Np(BH4)4 (P42/nmc): theory against experiment

Density. Experiment gives 2.21 g/cm³ (tetragonal). Calculations give 2.37 g/cm³ with r²SCAN+rVV10.